{"formula": "SnC", "sg": "Pnnm, #58", "case": "(0 0 1)-oriented surface, 7.1 Å film", "xc": "PET-MAD-S 1.6 (machine-learned potential)", "surface energy per unit area [J/m^2]": 0.65}
{"formula": "MgZnO2", "sg": "Cmmm", "case": "(010) surface, 3.9 Å film", "xc": "r2SCAN meta-GGA", "surface energy per unit area [J/m^2]": 3.58}
{"formula": "InGaSb2", "sg": "Cm, #8", "case": "(0 1 0)-oriented surface, 11.4 Å film", "xc": "DFT (PBEsol)", "surface energy per unit area [J/m^2]": 0.41}
{"formula": "α-ZrSi", "sg": "Pnma, #62", "case": "(0 1 0)-oriented surface, 9.5 Å film", "xc": "DFT (PBEsol)", "remark": "doubtful: it includes the strain energy of another functional's geometry", "surface energy per unit area [J/m^2]": 2.02}
{"formula": "quartz (SiO2)", "sg": "P3221, #154", "case": "(0001)-oriented surface, 10.9 Å film", "xc": "DFT (PBEsol)", "surface energy per unit area [J/m^2]": 2.38, "observed": "SiO2 (quartz, P3121): mean surface energy = 0.78 J/m² (powder)"}
{"formula": "AgBiS", "sg": "Pnma", "case": "(010) surface, 4.4 Å film", "xc": "DFT (PBEsol)", "remark": "doubtful: it includes the strain energy of another functional's geometry", "surface energy per unit area [J/m^2]": 0.26}
{"formula": "TaNbC2", "sg": "R-3m, #166", "case": "(10-10)-oriented surface, 5.5 Å film", "xc": "DFT (PBE)", "surface energy per unit area [J/m^2]": 3.16}
{"formula": "SnIrO4", "sg": "I41md", "case": "(110) surface, 4.6 Å film", "xc": "DFT (PBE)", "remark": "doubtful: it includes the strain energy of another functional's geometry", "surface energy per unit area [J/m^2]": 1.24}